Calculated properties

At the r²SCAN level, CoAl3 (space group Pnma) shows a density of 4.14 g/cm³, an energy above competing phases of 16 meV/atom, a cohesive energy of 4.23 eV/atom and a states at Fermi level of 0.24 per eV per atom. At the r²SCAN level, Ti2Pt2In (space group P4/mbm) shows a density of 11.67 g/cm³, an energy above competing phases of 14 meV/atom, a cohesive energy of 5.48 eV/atom and a states at Fermi level of 0.64 per eV per atom. According to r²SCAN, YbNiAl (space group P-62m) has an energy of formation of -0.5 eV/atom. At the r²SCAN level, EuNiGe2 (space group Cmcm) shows a density of 7.89 g/cm³, an energy above competing phases of -36 meV/atom, a cohesive energy of 4.31 eV/atom and a states at Fermi level of 0.63 per eV per atom. At the r2SCAN with broken-symmetry determinants level, 3C-SiC:OV⁰ with side C/C/C and strain (%) = (−1.2, −1.2, −1.2) shows a zero-spin state above the triplet of 0.18 eV. At the r²SCAN level, ScGeSbO6 (space group P321) shows a density of 5.68 g/cm³, an energy above competing phases of -12 meV/atom and a cohesive energy of 5.38 eV/atom. According to r²SCAN, C15 ZrW2 has an energy of formation of -0.1 eV/atom. According to r²SCAN, CsLiWO4 (space group F-43m) has a volume of 22 Å³/atom. According to r2SCAN+rVV10, ZrTiAs (space group I4/mmm) has a calculated band gap of 0.0 eV. At the r²SCAN level, Ti2WB6 (space group R-3m) shows a volume of 9 Å³/atom. At the DFT code (PBEsol) level, Si: silicon with 3 Si and 1 H added, in charge state +1, structure ba0671 shows an energy from the start of 3.35 eV. According to GGA-PBEsol, InP on Ge at +1.8% strain, cation first, with Sn–Al pairs has a size of the barrier's strain of 1.72 %. At the r²SCAN level, Ca2Gd3Pt2Sb (space group I-42m) shows a net moment of 2.9 μB/atom. At the r²SCAN level, MgRh3Te6 (space group P-31c) shows a net moment of 0.0 μB/atom. According to GGA-PBE, La9InN6 (space group Cmmm) has a volume of 23 Å³/atom. According to VASP (PBE, initial state), F–Si(O)–Si–H dimers at −1% strain has a Si 2p shift of the left atom of 0.91 eV and a Si 2p shift of the right atom of -0.17 eV.